Hydrogen on the antimony site in zincblende AlSb (neutral, H relaxed off the site, like an interstitial beside a vacancy, 1e20 defects/cm³) was studied in PBEsol (partly with r²SCAN force constants) + T-matrix and Boltzmann transport (remark: the same calculation in r2SCAN missed its lab check; rough, as an atom is too loosely held to be harmonic), where its relative decrease in lattice thermal conductivity κL at 300 K equals 83 % and its 300 K thermal resistivity rise due to defects equals 120 m K/kW. Within PBEsol (partly with r²SCAN force constants) + T-matrix and Boltzmann transport, V on Si's site in beta-Si3N4 (space group P63/m) (charge +1, no free-carrier scattering, 1e20 defects/cm³, averaged over directions) (remark: the same calculation in r2SCAN missed its lab check on dopants that give free carriers; the defect's scattering is probably a little low; this method makes the pure crystal's conductivity far too high; a defect's relative effect may be much too large) is found to have a relative decrease in lattice thermal conductivity κL at 300 K of 39 %. Within r²SCAN + T-matrix and Boltzmann transport, an interstitial sodium atom in α-GaN (charge +1, no free-carrier scattering, 1e20 defects/cm³, averaged over directions) (remark: this method missed its lab check on dopants that give free carriers; the defect's scattering is probably a little low) is found to have a relative decrease in lattice thermal conductivity κL at 300 K of 40 % and a 300 K thermal resistivity rise due to defects of 2.8 m K/kW. Within HSE06 (partly with r²SCAN force constants) + T-matrix and Boltzmann transport, P on O's site in monoclinic HfO2 (space group P21/c) (threefold O site, charge -1, P relaxed off the site, no free-carrier scattering, 1e20 defects/cm³, averaged over directions) (remark: the same calculation in r2SCAN missed its lab check on dopants that give free carriers; the defect's scattering is probably a little low; the host's anharmonic force constants fit less well than usual) is found to have a relative decrease in lattice thermal conductivity κL at 300 K of 23 % and a 300 K thermal resistivity rise due to defects of 23 m K/kW.